Calculated properties

HSE run on KGeH3 (potassium germyl) (Pmn2_1, No. 31), neutral H vacancy (V_H) (site 2 of 2), calculated in a cell of 40 atoms (remark: doubtful) finished: calculated widest gap near the Fermi level = 1.764 eV